DFT results

At the rev-vdW-DF2 level, the Ti(N(CH₃)₂)3 adsorbate on Si/Ti-terminated Ti₅Si₃(0001) (remark: the program warned about an electronic state) shows a shortest Ti_ads–Ti_surf distance of 2.71 Å, a minimum adsorbate–surface Ti–Si distance of 2.85 Å, a minimum adsorbate–surface N–Ti distance of 2.16 Å, a Ti–N bond length in the adsorbate of 2.19 Å and a C–N bond length in the adsorbate of 1.48 Å.